We ran r²SCAN+rVV10 on a (210) slab of TaOF2 (P4/mmm) and found that its surface energy σ is 0.3 J/m^2. When Fe5RhO9 (P3c1) is calculated with r2SCAN meta-GGA, the incompressibility is 216 GPa. We ran Boltzmann equation in PET-OMat, on a structure that the potential relaxed and DFT didn't on CeLuO2S (P3m1) (temperature: 300) and found that its off-diagonal share of the lattice thermal conductivity at 300 K in an MLIP-based BTE calculation is 1.13 %, its 4ph share of the total scattering rate of heat-carrying phonons at 300 K (phonon BTE with an ML potential) is 5.8 %, its phonon mean-free-path at a normalised accumulated thermal conductivity of 0.5 at 300 K (Peierls–Boltzmann equation, ML interatomic potential) is 48.2 nm, its phonon thermal conductivity along a at 300 K from the BTE with MLIP force constants is 6.89 W/(m·K), its BTE-calculated LTC along the b axis at 300 K using a machine-learning force field (MLFF) is 6.89 W/(m·K) and its lattice contribution to the c-axis thermal conductivity at 300 K from Boltzmann transport theory with a machine learning potential (MLP) is 5.51 W/(m·K). When GeAs (germanium monoarsenide) (Pbam) (temperature: 300) is calculated with Boltzmann equation in r²SCAN, the κ_l,avg (300 K, phonon BTE, r2SCAN) is 15.46 W/(m·K), the r2SCAN phonon thermal conductivity κ_ph in the direction of poorest heat conduction at 300 K is 4.21 W/(m·K), the r2SCAN anisotropy ratio (max/min) of the lattice thermal conductivity κ_L at 300 K is 7.9, the mode-averaged phonon linewidth normalized by frequency at 300 K with the r2SCAN meta-GGA is 0.4 % and the off-diagonal share of the lattice thermal conductivity at 300 K from r2SCAN Boltzmann transport is 0.34 %. We ran r²SCAN, for the best-conducting or the mean polarisation on LiTi6N7 (R-3) (remark: above a zero of ε1 at 2.23 eV that is too damped to count) and found that its lowest plasmon excitation energy (polarization-averaged or polarized along the best-conducting direction) is 12.38 eV. When Sm2Gd2Cu2TiO10 (P2_1/c) is calculated with r²SCAN+U (remark: 4f moments left out), the magnetic moment per atom is 0.0 μB per atom. We ran r2SCAN meta-GGA on Si3O2F6 (C2/c) and found that its calculated Kane parameter E_p for the transition across the lowest direct bandgap is 3.13 eV. When the (211) surface of CdCr2Te4 (Fd-3m) is calculated with r2SCAN meta-GGA (remark: may be polar), the surface energy σ is 0.6 J/m^2. We ran r2SCAN meta-GGA on MoAlGe (Fdd2) and found that its D_calc is 7.25 g/cm³, its cohesive energy per atom is 4.62 eV atom⁻¹ and its DOS at E_F is 0.588 per eV per atom. We ran r2SCAN meta-GGA on MgPd3B (R-3c) and found that its average volume per atom is 14 Å3/atom. We ran r²SCAN+rVV10 on K2Ba4Zn5Sn29 (R3) and found that its calculated min. direct gap is 0.41 eV. When GeS2F12 (Pnnm) is calculated with HSE06 hybrid DFT, the calculated energy gap is 7.0 eV. When BaScSi (P4/nmm) is calculated with r²SCAN+rVV10, the D_calc is 4.03 g/cm³, the energy relative to the most stable decomposition products is 47 meV/atom, the cohesive energy per atom is 4.34 eV atom⁻¹ and the DOS at E_F is 0.44 per eV per atom. When a (221) slab of NaPbPt6O8 (Pm-3) is calculated with DFT (PBEsol), the surface energy σ is 1.2 J/m^2. We ran r²SCAN+rVV10 on a (110) slab of AlGe3O8 (Cmmm) and found that its surface energy σ is 1.6 J/m^2. When Ag2GeTe3 (Cc) is calculated with Boltzmann transport with scattering in proportion to the density of states (r²SCAN's bands fitted to HSE06's, with spin-orbit coupling), the Seebeck coefficient at 300 K and an electron concentration of 10²⁰ cm⁻³ with a scattering rate proportional to the density of states is 61 uV/K and the Seebeck coefficient at 300 K and a hole concentration of 10²⁰ cm⁻³ (scattering rate proportional to the DOS) is 46 uV/K.